DFT results

Formula; Space group; Case; Method; Result
AgF4Rb3; Immm; -; PBEsol0; calculated band gap 4.64 eV
ordered MgS0.5Se0.5; P3m1; -; PBEsol; relative energy E_rel (reference: R-3m structure) 53.27 meV/atom
ordered BaS0.25Se0.75; Cmmm; -; PET-OMAD-S+D3(BJ) (machine-learned potential); "Voigt–Reuss–Hill shear modulus 22.84 GPa; VRH-averaged elastic modulus E 58.48 GPa; ν_H 0.280; longitudinal acoustic velocity (polycrystalline average) 3.818 km s⁻¹; shear sound speed (polycrystalline) 2.110 km s⁻¹; Θ_D (elastic) 218.0 K"
GePb4Se3Te2; R3m; on the lattice of Pb4SnSe3Te2; PBEsol; calculated minimum direct band gap 0.242 eV